HSE06 hybrid DFT run on ScAl4Sb3P2 (P1) (remark: doubtful: it includes the strain energy of another functional's geometry) finished: mixing energy relative to ScAl4P5 and ScAl4Sb5 in the I-4 structure = 40.81 meV per atom